[HSE06] vacant O site in low-density amorphous InGaZnO4 (mass density 5.24 g/cm³), structure 2, 168 atoms per cell (remark: a learned potential made the glass; not checked against measurements): long-range diffusion barrier relative to the most stable site, q = +2 = 1.55 eV